First-principles data

DFT (PBE) gives orthorhombic GeSc2SeTe3 (Imm2, orthorhombic) (remark: without LO-TO splitting) a highest-frequency Γ mode without LO–TO splitting of 224 cm⁻¹.
DFT (PBE) gives L10 PtPd (P4/mmm) (+1.5% biaxial strain in the (001) plane, other dimensions held) (remark: without LO-TO splitting) a highest-frequency Γ mode without LO–TO splitting of 186 cm⁻¹.